First-principles data

compound; system; theory; remark; ETS − EIS, with the reactants adsorbed separately as the initial state [eV]
reaction Rh(C2H4)2(Cp)* + H* → Rh(C2H4)2* + CpH* on Rh(111) precovered with 12.7 H per nm²; lateral cell area: 1.57 nm²; rev-vdW-DF2; "this method missed its lab check on clean surfaces' barriers; the barrier may be too high, as the path starts above the reactants' lowest state; only an estimate, as no saddle converged"; 2.09